Simulation summary

Formula  Space group  Case  Functional  Remark  Smallest-magnitude principal value of the ¹⁷O hyperfine tensor [MHz]  Principal component of A(¹⁷O) with the second-largest magnitude [MHz]  ¹⁷O A-tensor eigenvalue of largest magnitude [MHz]  Core contribution to the ¹⁷O Fermi contact term [MHz]
α-Al2O3  R-3c  C on Al's site next to Zn on Al's site, charge +3, spin 3/2, about C3 symmetry, nucleus: O with 4 Al at 1.87 to 2.00 Å, 2.28 Å from the atom with the most spin, mean of 3 alike  hybrid DFT (HSE06)  a state with opposed spins is lower; the ground state is unsure  -1.08  -1.13  -28.8  7.57